Calculated properties

1. surface step MoOCl3* + Si* → MoOCl2* + SiCl* on the (110) face of molybdenum: RPBE//rev-vdW-DF2 (remark: this method puts whole depositions too far uphill) reaction energy relative to isolated adsorbed species, without coadsorbate interactions -0.07 eV
2. 4H-SiC, boron interstitial (B_i), 4H polytype, charge +3, no free-carrier scattering, 1e20 defects/cm³, 300 K, relaxation-time approximation: r²SCAN + T-matrix and Boltzmann transport (remark: this method missed its lab check on dopants that give free carriers; the defect's scattering is probably a little low) phonon frequency f_50 at 50% of the accumulated κph 4.0 THz, phonon MFP at 50% thermal conductivity accumulation 1100 nm
3. an isolated pair of neutral Te and Ta atoms, lowest electronic state found, head-on collision, by centre-of-mass energy: scalar-relativistic LDA (remark: not checked against measurements; lacks spin-orbit coupling, which matters here) distance of closest approach r0 at E = 1 eV 1.903 angstrom, distance of closest approach r0 at E = 3 eV 1.852 angstrom, distance of closest approach r0 at E = 10 eV 1.723 angstrom, distance of closest approach r0 at E = 30 eV 1.526 angstrom, distance of closest approach r0 at E = 100 eV 1.248 angstrom
4. a free-standing (001) film of 6 cation layers cut from polar orthorhombic (Pca21) HfO2, polar axis c, at -1.5% biaxial strain, with 1 × (OH⁻ added on the positive face and H⁺ added on the negative face) per 25 Å² cell: one-shot HSE06 on r²SCAN+rVV10 orbitals and geometries (remark: not checked against measurements) surface formation energy (mean of both faces, relative to the equally strained crystal and free H2O at 0 K) 1.3 J m⁻², energy relative to the bulk monoclinic (P21/c) phase without strain and free H2O at 0 K 439.5 meV per cation, energy of the equally strained parent crystal relative to the unstrained bulk monoclinic (P21/c) phase 98.1 meV per cation
5. Hf2Si (space group I4/mcm, No. 140), carbon interstitial (C_i): LAK + defect scattering theory (remark: not checked against measurements) isotropic average of the dilute-limit defect resistivity per at.% 60.6 μΩ cm per at.%
6. the gas-phase reaction Al(C2H5)2(dmap) → AlH(C2H5)(dmap) + C2H4, dmap: 1-dimethylamino-2-propoxide: transition-state theory on PBE0-D3(BJ) with Lindemann falloff (remark: the same calculation in ωB97M-V missed its lab check on main-group rates) log10 k (s⁻¹) at 300 °C in 100 Pa N2 -5.3
7. elementary step RhF5* + * → RhF4* + F* on Rh(111): rev-vdW-DF2 (remark: this method puts whole depositions too far uphill) reaction energy relative to isolated adsorbed species, without coadsorbate interactions -0.68 eV
8. amorphous Al2O3 film surface with an areal OH density of 7.2/nm², Mo(CO)6 adsorbed on a full inhibitor layer of 2,2,6,6-tetramethyl-3,5-heptanedione (enol) (bound by Hthd + OH* → C11H19O2* + H2O; 1.8 per nm²), less one molecule per cell,, 1.11 nm² cell, gas at 10 Pa: transition-state theory on optB88-vdW//r²SCAN+rVV10 (remark: not checked against measurements; one patch of a glass that a learned potential made; the slab has a lower form; with estimated vibrations) base-10 logarithm of the equilibrium fractional coverage of the intact adsorbate at 250 °C, without reactions -4.8
9. Tl-substituted R3m InGaZnO4 (In-site fraction 6.25%, dopant density 7.7×10²⁰ cm⁻³), crystal with Ga and Zn in separate layers, periodic array of neutral dopants, at the undoped r2SCAN lattice, no spin-orbit coupling: LAK on r²SCAN geometries (remark: not checked against measurements) EV(doped) − EV(undoped) with the host cores aligned 0.003 eV, valence-band-edge spectral weight after doping 100 %, projection of the VBM state onto Tl 0.1 %, EC(doped) − EC(undoped) with the host cores aligned -0.080 eV, remaining spectral weight at the bottom of the conduction band 98 %, Tl-projected weight of the conduction-band edge 5.4 %
10. vacancy-compensated Y-doped Pca2₁ HfO2, Y on 12.5% of cation sites and vacancies on 3.12% of O sites, (111) film at 0% biaxial strain, one quasi-random Hf28Y4O62 cell: r²SCAN+rVV10 (remark: not checked against measurements) lattice parameter a 5.236 angstrom, lattice parameter b 5.066 angstrom, c-axis lattice constant 5.115 angstrom
11. gas-phase dissociative ionization e⁻ + Hf(OMe)4(CO) → Hf(OMe)4 + CO⁺ + 2 e⁻: r²SCAN-D4//ωB97X-D3(BJ) (remark: not checked against measurements) thermochemical onset at 0 K 13.95 eV
12. SiO2/Si(001) (model 4), O atom (bonded to 2 Si at 1.57 to 1.81 Å with an angle of 153°; 0.0 Å from the defect's centre; 3.1 Å into the amorphous SiO2 from the interface) at an O dangling bond (backed by one Si) (charge -1; 3.1 Å into the amorphous SiO2 from the interface) in a stack: hybrid DFT (HSE06) (remark: one small model of the interface) q_O (IAO, ground state) -0.93 e
13. initially unmodified, bare monoclinic ZrO2(-111) in which 10.5 O per square nanometre have each given way to 2 F, 1.33 nm² cell: r²SCAN+rVV10 (remark: a rebuilt layer, which a real surface needn't reach; from a provisional projection) mean F-Zr ICOHP for added fluorine bonded to 2 Zr -3.75 eV, mean F-Zr bond order (ICOBI) for added F bonded to 2 Zr 0.41
14. 180° domain boundary on (11-20) in wurtzite CdSe, the armchair inversion boundary, at +3% biaxial strain across the polar axis: DFT (PBEsol) (remark: not checked against measurements) wall energy 81 mJ/m², domain-wall motion barrier per unit wall area 75.9 mJ/m², polarization change across the domain wall 90.6 μC cm⁻²
15. adsorbed SiH2Cl2 on hydroxylated hexagonal-phase La2O3(0001) with a hydroxyl density of 10.0 OH nm⁻², coverage 0.83 per nm², reacted: split into SiH2 (on O) and 2 × Cl (on La), 2 Si-Cl bonds opened: r²SCAN+rVV10 (remark: not checked against measurements; one of several forms of this termination; the surface is metastable, as it has a lower form; other products may be lower) reactive adsorption energy relative to the gas-phase molecule (negative = exothermic) -3.37 eV
16. gaseous Co(dmae)2, dmae: 2-dimethylaminoethoxo: PBE0-D3(BJ) energy of the quartet relative to the doublet 11.1 kJ/mol